Simulation summary

rhombohedral Cu2MgSe2 (space group R-3m); r²SCAN; valence-band separation Ev1 − Ev2 0.00 eV
hexagonal LaPdGa (space group P-62m); r²SCAN; intraband plasma frequency 3.13 eV; r.m.s. Fermi speed 3.26 ×10⁵ m/s; λ × ρ0 19.0 ×10⁻¹⁶ Ω m²; minimum plasma frequency 2.76 eV; largest intraband plasma frequency 3.76 eV; ρ × λ (best axis) 12.9 ×10⁻¹⁶ Ω m²
orthorhombic Sr3Zn4Si4 (space group Immm); r²SCAN; cell volume per atom 21.5 Å3/atom
rhombohedral Ba4Nb2TcO12 (space group R3m); r²SCAN shifted to the HSE06 gap; theoretical optical absorption onset relative to Eg 0.07 eV; direct optical absorption onset E_onset at 10 μm⁻¹ 1.62 eV; direct contribution to the absorption coefficient at 589 nm 0.00 per μm; limiting efficiency of a 0.5-micrometre-thick solar cell based on the direct absorption spectrum 12.6 %
monoclinic La5Bi2O12 (space group C2/m); r²SCAN; L* 46; CIELAB a* (+ red, − green) -2; b* value -3; CIE 1976 a,b chroma 3
tetragonal ThSiTe (space group I4/mmm); r²SCAN+rVV10; mean net atomic charge of Th from Bader analysis 1.81 e; mean net atomic charge of Si from Bader analysis -0.79 e; mean net atomic charge of Te from Bader analysis -1.02 e
tetragonal LaTiNbIr2 (space group I-4m2); r²SCAN; La 5d orbital occupancy per atom 2.2; lanthanum 5d band centre (filled states only, Fermi level at zero) -2.35 eV; La 4f orbital occupancy per atom 0.2; lanthanum 4f band centre (filled states only, Fermi level at zero) -2.09 eV; Ti 3d orbital occupancy per atom 2.8; titanium 3d band centre (filled states only, Fermi level at zero) -2.26 eV
rhombohedral Ba2IrCu (space group R3m); r²SCAN+rVV10 (remark: metallic, and in good metals electrons carry most of the heat); electronic part of the thermal conductivity (WF law, r2SCAN, 300 K) 34 W/m-K; ratio of bulk to shear moduli (K/G) 3.28; longitudinal sound velocity vL 2.33 km/s; vt 1.09 km/s; average sound velocity 1.22 km/s; TD 112 K; amorphous limit of the lattice thermal conductivity 0.24 W/m-K
UPu4O10 (space group I4/m); r²SCAN; magnitude of the U spin magnetic moment with spin-orbit coupling 1.02 μ_B; magnitude of the Pu spin magnetic moment with spin-orbit coupling 3.65 μ_B; total ms (with SOC) 17.25 μB per formula unit
BaSrEuBiO6 (space group P-1); r²SCAN; nearest-neighbour Bi–O distance 2.10 Å; nearest-neighbour Eu–O distance 2.26 Å; nearest-neighbour Sr–O distance 2.56 Å; nearest-neighbour Ba–O distance 2.68 Å
orthorhombic LaVSe3 (space group Pnma); r²SCAN; elastic constant C44 46.1 GPa; elastic constant C55 43.1 GPa; elastic constant C66 54.1 GPa
monoclinic Ag2BrCl4 (space group C2/m); r²SCAN+rVV10; cell volume per atom 25.2 Å3/atom
tetragonal CaYAg2 (space group P4/mmm); r²SCAN; mean net atomic charge of Ca from Bader analysis 1.34 e; mean net atomic charge of Y from Bader analysis 1.60 e; mean net atomic charge of Ag from Bader analysis -1.47 e
orthorhombic Zn4Ga5Al2 (space group Immm); r²SCAN; ε1 at 633 nm -47; imaginary dielectric function ε2(633 nm) 37
tetragonal YSc2GaO (space group P4/mmm); r²SCAN; Y 4d orbital occupancy per atom 2.2; yttrium 4d band centre (filled states only, Fermi level at zero) -2.60 eV; Sc 3d orbital occupancy per atom 1.8; scandium 3d band centre (filled states only, Fermi level at zero) -2.07 eV; Ga 4s orbital occupancy per atom 1.2; gallium 4s band centre (filled states only, Fermi level at zero) -6.76 eV
orthorhombic GaCr2V2S8 (space group Imm2); r²SCAN; mean net atomic charge of Ga from Bader analysis 1.33 e; mean net atomic charge of Cr from Bader analysis 1.40 e; mean net atomic charge of V from Bader analysis 1.55 e; mean net atomic charge of S from Bader analysis -0.90 e
Y3AsP2 (space group P-3m1); r²SCAN; volume-normalised absorption cross-section of a small spherical particle in water over 400–700 nm 12 μm²/μm³; volume-normalised absorption cross-section of a small spherical particle in water over 700–1350 nm 4.1 μm²/μm³
orthorhombic Na2RhH5 (space group Pnma); r²SCAN shifted to the HSE06 gap; na(589 nm) 2.11; refractive index along the b axis at 589 nm 2.12; refractive index along the c axis at 589 nm 2.05
monoclinic Li2Cu2NpSe4 (space group C2/m); r²SCAN; barycentre of the filled part of the Se 4p band referenced to the valence band edge Ev -3.15 eV
orthorhombic Sc2ZrN2 (space group Immm); r²SCAN; imaginary part of the interband dielectric function at 3 eV 5.1; imaginary part of the interband dielectric function at 5 eV 5.0
tetragonal Mn2Pt9Ga (space group P4/mmm); r²SCAN; mean net atomic charge of Mn from Bader analysis 1.13 e; mean net atomic charge of Pt from Bader analysis -0.36 e; mean net atomic charge of Ga from Bader analysis 1.00 e
Mg7Al3 (space group C2/m); r²SCAN; imaginary part of the interband dielectric function at 0.5 eV 124; imaginary part of the interband dielectric function at 0.75 eV 83; imaginary part of the interband dielectric function at 1 eV 65; imaginary part of the interband dielectric function at 1.25 eV 52; imaginary part of the interband dielectric function at 1.5 eV 41; imaginary part of the interband dielectric function at 2 eV 19
triclinic Sn2H3CPO3Cl2 (space group P-1); r²SCAN+SOC; valence-band spin splitting 0.00 meV; valence-band spin-splitting constant 0.00 eV Å; CB spin splitting 0.00 meV; conduction-band spin-splitting coefficient α 0.00 eV Å
triclinic C14H14O4 (space group P-1); r²SCAN+rVV10; mean net atomic charge of C from Bader analysis 0.21 e; mean net atomic charge of H from Bader analysis 0.14 e; mean net atomic charge of O from Bader analysis -1.20 e
orthorhombic Sr2La2O5 (space group Cmce); HSE; theoretical smallest valence-to-conduction band separation at the same k-point 4.95 eV; theoretical Eg (with SOC) 4.92 eV
Ca2Ir2Sn (space group Immm); r²SCAN; L* 73; CIELAB a* (+ red, − green) 5; b* value 3; CIE 1976 a,b chroma 6
orthorhombic SbOF (space group Pnma); r²SCAN+rVV10; mass per unit volume 6.03 g cm⁻³
Fr2RbCrF6 (space group Fm-3m); r²SCAN+U; magnitude of the Cr spin magnetic moment with spin-orbit coupling 2.42 μ_B; total ms (with SOC) 3.00 μB per formula unit
Cu2ZrTeSeS (space group C2/m); r²SCAN; valence-band separation Ev1 − Ev2 0.22 eV
marcasite LiO2 (space group Pnnm); r²SCAN; average Bader volume of Li 2.9 Å3; average Bader volume of O 12.0 Å3
cubic YAg5 (space group F-43m); r²SCAN; Y 4d orbital occupancy per atom 2.2; yttrium 4d band centre (filled states only, Fermi level at zero) -2.23 eV; Ag 4d orbital occupancy per atom 9.8; silver 4d band centre (filled states only, Fermi level at zero) -4.92 eV
BaCuNpSe3 (space group P21/m); HSE; theoretical smallest valence-to-conduction band separation at the same k-point 1.22 eV